crystal  symmetry  case  method  remark  result
monoclinic zirconium(IV) oxide  -  Ge(Zr)–V(O) complex, charge +1, spin 1/2, on the O site with 3 Zr at a mean 2.09 Å, about C1 symmetry, nucleus: O with 3 Zr at 2.10 to 2.20 Å, 2.45 Å from the atom with the most spin  HSE06  this charge is never the stable one; the sign means little, as η is near 1  ¹⁷O quadrupole coupling constant 0.27 MHz; electric field gradient asymmetry parameter 0.95
rock-salt magnesium monoxide  -  Na(Mg), charge 0, spin 1/2, about Cs symmetry, nucleus: O with 5 Mg at 2.02 to 2.12 Å and 1 Na at 2.21 Å, 3.09 Å from the atom with the most spin  DD-PBE0 on HSE06 geometries  HSE06, which gave the structure, may spread the hole too far; its structure isn't quite that of the measured centre; the sign means little, as η is near 1  ¹⁷O quadrupole coupling constant -1.18 MHz
tetragonal SrTiO3  I4/mcm  Au on Ti's site, charge -2, spin 1/2, about C1 symmetry, nucleus: O with 1 Ti at 1.75 Å, 1 Au at 2.31 Å and 3 Sr at 2.45 to 3.08 Å, 2.31 Å from the atom with the most spin  r2SCAN on HSE06 geometries  this charge is never the stable one; some of the distortion may be the host's own  ¹⁷O quadrupole coupling constant -1.67 MHz; spin density integrated over the atom's Voronoi cell -0.004 electrons
HfSiO4  I41/amd  Ti on Hf's site next to a vacancy of O, charge +1, spin 1/2, about Cs symmetry, nucleus: O with 1 Si at 1.62 Å, 1 Ti at 2.02 Å and 1 Hf at 2.20 Å, 2.02 Å from the atom with the most spin  HSE06  the sign means little, as η is near 1  ¹⁷O quadrupole coupling constant -2.66 MHz; electric field gradient asymmetry parameter 0.95